3C-silicon carbide, substitutional Zn on the Si site, in its lowest form at each charge | DFT-r2SCAN (remark: not checked against measurements) | ε(0/1-) − E_v: 0.57 eV | d(E_T − E_V)/dp, 0/-1 level: 2 meV/GPa | shift per unit pressure of the (0/-1) trap depth measured from the conduction band edge, E_C − E_T: -5 meV/GPa
free-standing GaS monolayer with N at the S site | r2SCAN+rVV10 with spin–orbit coupling (remark: such values missed their lab check) | ε(1+/0) − E_v: -0.04 eV | E_c − ε(1+/0): 2.85 eV | charge-state transition energy E(+1/0) on the absolute vacuum scale: -6.53 eV | ε(0/1-) − E_v: 1.22 eV | E_c − ε(0/1-): 1.58 eV | charge-state transition energy E(0/-1) on the absolute vacuum scale: -5.27 eV
2H-molybdenum diselenide (P63/mmc), substitutional P on the Mo site | DFT-HSE06 (remark: a charge may not be stable; this method missed its lab check) | ε(1+/0) − E_v: 0.00 eV | E_c − ε(1+/0): 1.41 eV | ε(0/1-) − E_v: 0.46 eV | E_c − ε(0/1-): 0.95 eV
extra Bi atom in fluorosilicate glass (SiOF) with 7% F, mean over cells' lowest sites | PBEsol on r2SCAN geometries (remark: not checked against measurements; the glass is a bond-switching model; inside a band) | ε(3+/2+) − E_v: -0.05 eV
monoclinic hafnium oxide (P21/c), Ag interstitial | DFT-HSE06 (remark: a lower state may be missing; the carriers may be the host's own; less sure for a partly filled d or f shell; the host's gap may be too narrow; this method missed its lab check) | ε(3+/2+) − E_v: 0.99 eV | E_c − ε(3+/2+): 4.70 eV | ε(2+/1+) − E_v: 1.54 eV | E_c − ε(2+/1+): 4.14 eV | ε(1+/1-) − E_v: 4.79 eV | E_c − ε(1+/1-): 0.89 eV
GeSi3 (P-4m2), W on Si's site, an ordered alloy, on the 1c site with 4 Si neighbours at a mean 2.36 Å | DFT-HSE06 (remark: spin-orbit coupling matters here, and is left out; less sure for a partly filled d or f shell; a charge may not be stable; this method missed its lab check) | ε(0/1-) − E_v: 0.85 eV | E_c − ε(0/1-): 0.07 eV
ordered Sc0.125Al0.875N (Cm), substitutional As on the Al site, an ordered alloy, on the 2a site with 4 N neighbours at a mean 1.91 Å | G0W0 from r2SCAN + r2SCAN relaxation energies (remark: the host's gap may be too narrow; not converged with the cell's size; not checked against measurements) | ε(2+/0) − E_v: 3.22 eV | ε(0/2-) − E_v: 4.57 eV
Sc_Mo point defect in suspended monolayer 2H-MoS2 | r2SCAN+rVV10 with spin–orbit coupling (remark: such values missed their lab check) | ε(1-/2-) − E_v: 1.83 eV | E_c − ε(1-/2-): -0.10 eV | charge-state transition energy E(-1/-2) on the absolute vacuum scale: -4.30 eV
beta-silicon nitride, substitutional P on the N site, on the N site with 3 Si neighbours at a mean 1.74 Å, net spin 1 μB at charge -1 and 0 μB at charge -2, in a metastable form at charge -1 | DFT-r2SCAN (remark: one charge is never the lowest (negative U); this method missed its lab check) | ε(1-/2-) − E_v: 3.12 eV | E_c − ε(1-/2-): 1.87 eV
zinc blende Si0.5Ge0.5, substitutional Cd on the Si site, an ordered alloy, net spin 2 μB at charge 0 and 1 μB at charge -1 | DFT-HSE06 (remark: the spin is unsure) | ε(0/1-) − E_v: 0.28 eV | E_c − ε(0/1-): 0.81 eV
Cu_Sn defect in a free-standing 1T-SnS2 monolayer | rev-vdW-DF2 (remark: the same atoms are lower as another defect; such values missed their lab check) | ε(2+/1+) − E_v: -0.33 eV | E_c − ε(2+/1+): 1.81 eV | charge-state transition energy E(+2/+1) on the absolute vacuum scale: -7.27 eV | ε(1+/0) − E_v: 0.22 eV | E_c − ε(1+/0): 1.26 eV | charge-state transition energy E(+1/0) on the absolute vacuum scale: -6.72 eV
Cu interstitial in a-GeSe2, mean over cells' lowest sites | DFT-r2SCAN (remark: not checked against measurements; a learned potential made the glass; the guest binds to a flaw of the glass in some cells; a charge between them is left out, as it didn't stay on the guest) | ε(1+/1-) − E_v: 0.59 eV